Relaxed structures from a DFT study of Bi on Ge's site next to P on Ge's site in Ge (Fd-3m)

They can include metastable forms and reference structures, such as a clean host or a free molecule. Learned potentials proposed many of the starting structures, and made any amorphous part.

A periodic cell (BiGe214P, charge +1, net moment 0.5 μB), relaxed in HSE06:
216
Lattice="-16.9712 0.0001 0 -0.0001 16.9732 0 0 0 -16.9735" pbc="T T T"
Ge -16.264 0.713 -16.272
Ge -10.606 0.708 -16.267
Ge -4.951 0.707 -16.269
Ge -13.434 3.535 -16.268
Ge -7.78 3.534 -16.262
Ge -2.125 3.545 -16.254
Ge -16.259 6.352 -16.282
Ge -10.607 6.363 -16.269
Ge -4.946 6.368 -16.262
Ge -13.424 9.193 -16.278
Ge -7.769 9.19 -16.254
Ge -2.118 9.197 -16.266
Ge -16.258 12.029 -16.286
Ge -10.601 12.022 -16.272
Ge -4.962 12.027 -16.282
Ge -13.433 14.854 -16.27
Ge -7.779 14.853 -16.268
Ge -2.122 14.863 -16.278
Ge -12.016 2.127 -14.854
Ge -6.36 2.121 -14.853
Ge -0.706 2.125 -14.853
Ge -14.846 4.951 -14.855
Ge -9.193 4.955 -14.853
Ge -12.016 7.781 -14.855
Ge -0.68 7.782 -14.874
Ge -14.817 10.634 -14.884
Ge -9.19 10.609 -14.853
Ge -3.533 10.636 -14.873
Ge -12.008 13.445 -14.859
Ge -6.364 13.441 -14.855
Ge -0.681 13.47 -14.884
Ge -14.842 16.28 -14.86
Ge -9.188 16.271 -14.854
Ge -3.534 16.271 -14.856
Ge -3.535 4.972 -14.831
Ge -6.343 7.78 -14.831
Ge -16.196 9.184 -13.506
Ge -2.131 12.091 -13.506
Ge -13.431 0.713 -13.438
Ge -7.78 0.71 -13.436
Ge -2.123 0.71 -13.438
Ge -16.262 3.535 -13.44
Ge -10.604 3.534 -13.436
Ge -4.956 3.535 -13.434
Ge -13.42 6.352 -13.443
Ge -7.779 6.359 -13.434
Ge -2.089 6.388 -13.426
Ge -10.604 9.192 -13.438
Ge -4.927 9.226 -13.426
Ge -13.417 12.029 -13.445
Ge -7.779 12.025 -13.44
Ge -16.257 14.87 -13.445
Ge -10.601 14.856 -13.438
Ge -4.962 14.867 -13.443
Ge -14.848 2.125 -12.023
Ge -9.207 2.108 -12.023
Ge -3.537 2.123 -12.023
Ge -12.016 4.945 -12.02
Ge -6.41 4.905 -12.022
Ge -0.708 4.939 -12.022
Ge -3.575 7.74 -11.999
Ge -14.828 7.782 -12.05
Ge -9.191 7.778 -12.023
Ge -12.015 10.61 -12.024
Ge -6.375 10.607 -12.022
Ge -9.19 13.438 -12.023
Ge -14.818 13.469 -12.049
Ge -3.533 13.459 -12.05
Ge -12.016 16.272 -12.026
Ge -6.37 16.271 -12.02
Ge -0.706 16.273 -12.024
Bi -0.935 10.38 -11.796
Ge -16.264 0.71 -10.608
Ge -10.613 0.701 -10.605
Ge -4.952 0.706 -10.608
Ge -13.448 3.545 -10.605
Ge -7.808 3.506 -10.6
Ge -2.131 3.533 -10.6
Ge -5.004 6.31 -10.617
Ge -16.275 6.388 -10.641
Ge -10.608 6.363 -10.608
Ge -13.436 9.197 -10.612
Ge -7.781 9.184 -10.6
Ge -10.604 12.023 -10.608
Ge -4.927 12.011 -10.641
Ge -16.197 12.09 -10.599
Ge -7.769 14.839 -10.605
Ge -13.425 14.862 -10.609
Ge -2.118 14.851 -10.612
P -2.835 8.48 -9.895
Ge -12.026 2.127 -9.194
Ge -6.367 2.116 -9.19
Ge -0.706 2.123 -9.192
Ge -9.198 4.948 -9.19
Ge -14.87 4.972 -9.195
Ge -3.542 4.953 -9.188
Ge -0.73 7.74 -9.155
Ge -12.022 7.783 -9.197
Ge -6.362 7.773 -9.188
Ge -14.828 10.636 -9.197
Ge -9.191 10.609 -9.192
Ge -3.574 10.586 -9.155
Ge -12.016 13.441 -9.195
Ge -6.343 13.417 -9.195
Ge -0.68 13.459 -9.197
Ge -14.846 16.271 -9.195
Ge -9.187 16.261 -9.194
Ge -3.533 16.266 -9.197
Ge -13.434 0.707 -7.779
Ge -7.779 0.701 -7.776
Ge -2.123 0.706 -7.779
Ge -16.267 3.535 -7.774
Ge -10.613 3.535 -7.776
Ge -4.953 3.53 -7.778
Ge -13.44 6.368 -7.783
Ge -7.785 6.362 -7.778
Ge -16.275 9.226 -7.803
Ge -10.608 9.192 -7.779
Ge -13.42 12.027 -7.768
Ge -7.779 12.019 -7.774
Ge -2.089 12.011 -7.803
Ge -4.947 14.847 -7.783
Ge -16.26 14.867 -7.768
Ge -10.607 14.853 -7.779
Ge -2.113 6.311 -7.726
Ge -5.004 9.202 -7.726
Ge -14.848 2.121 -6.369
Ge -9.193 2.121 -6.365
Ge -3.539 2.116 -6.362
Ge -12.029 4.95 -6.365
Ge -6.364 4.95 -6.365
Ge -14.87 7.781 -6.386
Ge -9.198 7.776 -6.362
Ge -3.542 7.773 -6.367
Ge -12.016 10.606 -6.359
Ge -0.708 10.607 -6.354
Ge -14.846 13.441 -6.365
Ge -9.193 13.439 -6.369
Ge -3.535 13.417 -6.386
Ge -12.019 16.268 -6.366
Ge -6.364 16.258 -6.365
Ge -0.709 16.271 -6.359
Ge -0.708 4.905 -6.32
Ge -6.409 10.608 -6.32
Ge -10.608 0.706 -4.95
Ge -4.954 0.701 -4.95
Ge -7.78 3.535 -4.95
Ge -16.268 6.359 -4.95
Ge -10.613 6.361 -4.95
Ge -13.448 9.19 -4.961
Ge -16.262 12.024 -4.951
Ge -4.956 12.019 -4.95
Ge -2.125 14.839 -4.961
Ge -13.434 14.853 -4.951
Ge -16.266 0.71 -4.95
Ge -13.441 3.534 -4.949
Ge -2.13 3.506 -4.922
Ge -4.953 6.362 -4.945
Ge -7.808 9.185 -4.922
Ge -2.131 9.184 -4.949
Ge -10.604 12.02 -4.95
Ge -7.78 14.846 -4.949
Ge -12.02 2.123 -3.538
Ge -6.364 2.121 -3.536
Ge -0.706 2.108 -3.522
Ge -3.539 4.948 -3.531
Ge -14.848 4.955 -3.535
Ge -9.193 4.951 -3.536
Ge -12.026 7.78 -3.541
Ge -6.367 7.776 -3.531
Ge -0.707 7.778 -3.538
Ge -14.849 10.609 -3.539
Ge -9.206 10.609 -3.522
Ge -3.537 10.609 -3.538
Ge -12.017 13.44 -3.541
Ge -6.36 13.439 -3.535
Ge -0.707 13.438 -3.539
Ge -14.847 16.271 -3.541
Ge -9.191 16.267 -3.538
Ge -3.535 16.261 -3.541
Ge -13.435 0.708 -2.123
Ge -7.779 0.706 -2.122
Ge -2.126 0.702 -2.117
Ge -16.266 3.534 -2.125
Ge -10.608 3.535 -2.122
Ge -4.954 3.535 -2.116
Ge -13.434 6.363 -2.122
Ge -7.779 6.361 -2.116
Ge -2.123 6.363 -2.122
Ge -16.264 9.192 -2.125
Ge -10.612 9.189 -2.117
Ge -4.951 9.192 -2.122
Ge -13.431 12.022 -2.129
Ge -7.78 12.02 -2.125
Ge -2.123 12.023 -2.125
Ge -16.264 14.856 -2.129
Ge -10.606 14.851 -2.123
Ge -4.951 14.853 -2.122
Ge -14.847 2.127 -0.712
Ge -9.191 2.123 -0.708
Ge -3.535 2.127 -0.702
Ge -0.709 4.945 -0.712
Ge -12.019 4.952 -0.709
Ge -6.364 4.95 -0.699
Ge -14.846 7.781 -0.712
Ge -9.187 7.78 -0.702
Ge -3.532 7.783 -0.707
Ge -12.015 10.611 -0.713
Ge -6.37 10.606 -0.712
Ge -0.706 10.609 -0.713
Ge -14.842 13.445 -0.72
Ge -9.188 13.44 -0.712
Ge -3.534 13.441 -0.712
Ge -12.018 16.269 -0.711
Ge -6.363 16.268 -0.709
Ge -0.704 16.272 -0.713

A periodic cell (BiGe214P), relaxed in HSE06:
216
Lattice="-16.9712 0.0001 0 -0.0001 16.9732 0 0 0 -16.9735" pbc="T T T"
Ge -16.258 0.704 -16.261
Ge -10.6 0.705 -16.265
Ge -4.952 0.704 -16.266
Ge -13.427 3.526 -16.263
Ge -7.776 3.53 -16.265
Ge -2.119 3.53 -16.263
Ge -16.253 6.343 -16.255
Ge -4.958 6.347 -16.258
Ge -10.597 6.356 -16.263
Ge -13.413 9.183 -16.255
Ge -7.775 9.188 -16.261
Ge -10.601 12.02 -16.262
Ge -4.923 11.987 -16.275
Ge -2.086 14.824 -16.275
Ge -13.417 14.86 -16.258
Ge -7.776 14.854 -16.266
Ge -2.126 9.122 -16.195
Ge -16.193 12.027 -16.195
Ge -6.34 13.434 -14.87
Ge -3.532 16.242 -14.87
Ge -12.014 2.114 -14.847
Ge -6.357 2.12 -14.847
Ge -0.704 2.117 -14.848
Ge -14.839 4.935 -14.841
Ge -9.185 4.943 -14.847
Ge -3.531 4.943 -14.846
Ge -0.679 7.744 -14.817
Ge -12.005 7.769 -14.842
Ge -6.361 7.774 -14.846
Ge -14.815 10.581 -14.817
Ge -9.188 10.605 -14.848
Ge -3.53 10.579 -14.829
Ge -12.014 13.433 -14.846
Ge -0.677 13.431 -14.829
Ge -14.844 16.263 -14.846
Ge -9.191 16.259 -14.847
Ge -13.431 0.704 -13.432
Ge -7.777 0.706 -13.439
Ge -2.121 0.694 -13.446
Ge -16.26 3.526 -13.429
Ge -10.602 3.531 -13.433
Ge -4.947 3.533 -13.432
Ge -2.117 6.35 -13.422
Ge -13.429 6.358 -13.431
Ge -7.775 6.36 -13.432
Ge -16.253 9.183 -13.415
Ge -10.597 9.19 -13.429
Ge -4.958 9.186 -13.419
Ge -13.42 12.019 -13.422
Ge -7.765 12.023 -13.446
Ge -2.115 12.016 -13.435
Ge -10.604 14.849 -13.432
Ge -4.943 14.845 -13.438
Ge -16.256 14.86 -13.419
Ge -14.845 2.114 -12.016
Ge -9.189 2.118 -12.02
Ge -3.533 2.114 -12.025
Ge -12.015 4.945 -12.017
Ge -6.36 4.947 -12.019
Ge -0.702 4.942 -12.015
Ge -14.839 7.769 -12.007
Ge -9.185 7.774 -12.016
Ge -3.531 7.773 -12.016
Ge -12.013 10.603 -12.015
Ge -6.367 10.608 -12.016
Ge -0.703 10.604 -12.015
Ge -14.844 13.433 -12.016
Ge -9.185 13.435 -12.025
Ge -3.53 13.432 -12.021
Ge -12.017 16.262 -12.019
Ge -6.362 16.264 -12.028
Ge -0.707 16.269 -12.016
Ge -16.262 0.705 -10.602
Ge -10.604 0.704 -10.605
Ge -4.95 0.704 -10.611
Ge -13.432 3.532 -10.604
Ge -7.775 3.533 -10.605
Ge -2.121 3.538 -10.61
Ge -16.26 6.356 -10.599
Ge -10.602 6.361 -10.604
Ge -4.947 6.36 -10.605
Ge -13.427 9.19 -10.599
Ge -7.776 9.192 -10.602
Ge -2.119 9.19 -10.602
Ge -16.26 12.02 -10.602
Ge -10.608 12.023 -10.61
Ge -4.948 12.021 -10.606
Ge -13.43 14.849 -10.605
Ge -2.119 14.85 -10.606
Ge -7.776 14.852 -10.611
Ge -12.018 2.118 -9.19
Ge -6.362 2.12 -9.192
Ge -0.704 2.133 -9.205
Ge -14.845 4.943 -9.187
Ge -9.189 4.947 -9.19
Ge -3.533 4.953 -9.186
Ge -12.014 7.775 -9.187
Ge -6.357 7.775 -9.192
Ge -0.704 7.776 -9.189
Ge -14.846 10.605 -9.189
Ge -9.204 10.605 -9.205
Ge -3.535 10.605 -9.19
Ge -12.023 13.435 -9.186
Ge -6.365 13.438 -9.197
Ge -0.704 13.436 -9.19
Ge -14.845 16.259 -9.192
Ge -9.191 16.264 -9.192
Ge -3.537 16.267 -9.197
Ge -13.437 0.706 -7.778
Ge -7.776 0.705 -7.777
Ge -2.126 0.733 -7.806
Ge -16.262 3.53 -7.777
Ge -10.604 3.533 -7.777
Ge -4.95 3.539 -7.777
Ge -13.431 6.36 -7.776
Ge -7.777 6.367 -7.778
Ge -2.121 6.374 -7.767
Ge -16.258 9.188 -7.777
Ge -10.6 9.192 -7.777
Ge -4.952 9.194 -7.777
Ge -13.444 12.023 -7.767
Ge -7.805 12.028 -7.806
Ge -2.127 12.029 -7.778
Ge -16.264 14.854 -7.777
Ge -10.61 14.852 -7.777
Ge -4.949 14.851 -7.782
Ge -14.845 2.12 -6.358
Ge -9.191 2.12 -6.363
Ge -3.537 2.125 -6.366
Ge -12.017 4.947 -6.361
Ge -0.707 4.943 -6.368
Ge -6.362 4.956 -6.363
Ge -14.844 7.774 -6.362
Ge -9.191 7.775 -6.358
Ge -12.014 10.608 -6.368
Ge -6.407 10.607 -6.408
Ge -0.706 10.607 -6.374
Ge -9.196 13.438 -6.366
Ge -3.54 13.441 -6.361
Ge -12.027 16.264 -6.363
Ge -6.362 16.264 -6.363
Ge -0.706 16.309 -6.408
Ge -3.532 7.797 -6.342
Ge -14.868 13.434 -6.342
Ge -16.264 0.704 -4.953
Ge -10.61 0.705 -4.951
Ge -7.776 3.539 -4.951
Ge -16.256 6.347 -4.959
Ge -13.417 9.186 -4.959
Ge -7.776 9.194 -4.953
Ge -5.001 12.012 -5.002
Ge -2.111 14.903 -5.002
Ge -4.949 0.71 -4.95
Ge -13.43 3.533 -4.948
Ge -2.119 3.533 -4.949
Ge -10.604 6.36 -4.948
Ge -4.943 6.366 -4.944
Ge -2.086 9.202 -4.924
Ge -16.272 11.988 -4.924
Ge -10.604 12.021 -4.949
Ge -13.436 14.845 -4.944
Ge -7.781 14.851 -4.95
Ge -3.574 10.63 -3.575
Ge -0.728 13.476 -3.575
Ge -12.023 2.114 -3.534
Ge -6.365 2.125 -3.537
Ge -0.704 2.118 -3.535
Ge -14.843 4.944 -3.532
Ge -3.53 4.949 -3.531
Ge -9.185 4.953 -3.534
Ge -12.014 7.773 -3.532
Ge -6.34 7.798 -3.533
Ge -0.677 7.756 -3.53
Ge -14.827 10.579 -3.53
Ge -9.189 10.605 -3.535
Ge -12.019 13.432 -3.531
Ge -6.36 13.442 -3.54
Ge -14.868 16.243 -3.533
Ge -9.196 16.267 -3.537
Ge -3.54 16.262 -3.54
P -2.833 12.735 -2.834
Ge -13.444 0.694 -2.122
Ge -7.805 0.733 -2.127
Ge -2.127 0.706 -2.128
Ge -16.26 3.53 -2.119
Ge -10.609 3.538 -2.122
Ge -4.948 3.533 -2.12
Ge -13.42 6.35 -2.118
Ge -7.765 6.374 -2.122
Ge -2.115 6.362 -2.115
Ge -16.193 9.123 -2.126
Ge -10.601 9.19 -2.119
Ge -4.923 9.202 -2.086
Ge -13.433 12.016 -2.115
Ge -7.777 12.029 -2.128
Ge -16.272 14.825 -2.087
Ge -10.604 14.85 -2.12
Ge -5.001 14.903 -2.111
Bi -0.935 10.836 -0.934
Ge -14.846 2.117 -0.704
Ge -9.204 2.133 -0.704
Ge -3.535 2.118 -0.704
Ge -12.013 4.942 -0.702
Ge -6.367 4.943 -0.707
Ge -0.703 4.942 -0.703
Ge -14.815 7.745 -0.68
Ge -9.188 7.776 -0.704
Ge -3.53 7.756 -0.678
Ge -12.013 10.604 -0.703
Ge -6.373 10.607 -0.706
Ge -14.827 13.431 -0.678
Ge -9.189 13.436 -0.704
Ge -3.574 13.476 -0.729
Ge -12.014 16.269 -0.707
Ge -6.407 16.309 -0.706
Ge -0.706 16.275 -0.706
